DFT results

initially bare Si(100), with buckled dimers (p(2×2)), then modified (added F: 3.4 per nm²), recoil ejection of SiF from the surface, kick along the outward normal to the group SiF as a whole, which has 3 Si-Si bonds to the surface and whose Si lies 1.52 Å below the highest atom, 1.18 nm² cell at 0 K
functional: DFT (r2SCAN)
remark: Bader's method divides the host's own bonds unreliably
atoms-in-molecules (AIM) charge on the kicked Si before the impulse: 0.78 e
avg. Bader charge (bonded Si neighbors, pre-kick): 0.29 e